Simulation summary

- H_i near the SiO2/4H-SiC interface, polar (0001) and (000-1) faces, 4.6 Å into the 4H-SiC from interface 1, the Si face, (0001), of 4H-SiC against SiO2, bonded to 1 C + 1 Si at charge +1, bonded to 3 Si at charge -1: HSE06 (remark: one site in one model; a metastable level; its depth differs with its charge; this method missed its lab check) thermodynamic charge-state transition energy (0/-1) measured from the valence band top of 4H-SiC 1.21 eV, ε(0/-1) relative to the conduction band minimum of 4H-SiC, measured downward 1.92 eV, trap energy ET − EV for the 0/-1 transition, with respect to the a-SiO2 valence band 3.32 eV, (0/-1) charge transition level below the CBM of amorphous SiO2 4.15 eV